[r2SCAN] Co impurity at the hcp Ru (10-13)[1-210] symmetric tilt GB, substituting for Ru, 1.5 solute atoms per nm² (remark: the functionals differ on the solute's moment): magnetic moment of the Co impurity = 1.70 μ_B